## C$_2$InSSc$_4$ (space group P$\bar{6}$m2)
HSE results
DOS within ~0.4 eV of E$_F$: 0.162 states/eV per atom

## ordered Mg$_{0.5}$Cd$_{0.25}$Zn$_{0.25}$O (space group Cm)
HISS results
calculated maximum bandgap in the neighbourhood of the Fermi energy: 3.620 eV
calculated gap between the highest occupied and lowest unoccupied levels: 3.620 eV

## Ca2CuO3 (space group Immm), (100) surface, 6.5 Å film
r²SCAN results
vacuum work function: 2.85 eV

## GaMgPd (space group P$\bar{6}$m2)
GGA-PBEsol results
remark: doubtful
DOS within ~0.4 eV of E$_F$: 0.322 states/eV per atom

## MgZn2O3 (space group Pmn21)
r²SCAN results
a-axis length: 3.225 Å
lattice constant b: 9.646 Å
cell parameter along the c axis: 4.554 Å

## BaMgPdSr (space group R3m), neutral interstitial H atom (H$_{i}$), 28-atom supercell
vdW-DF3-opt1 results
DOS within ~0.4 eV of E$_F$: 0.722 states/eV per atom

## CrTi2MoN4 (space group P3m1), (11-20) surface, 4.2 Å film
MACE-MPA-0 (machine-learned potential) results
specific surface energy: 2.10 J m⁻²

## Mg$_4$ScZn$_5$ (space group P4/mmm), neutral vacant Sc site (Vac$_{Sc}$), 40-atom supercell
r²SCAN results
DOS within ~0.4 eV of E$_F$: 0.343 states/eV per atom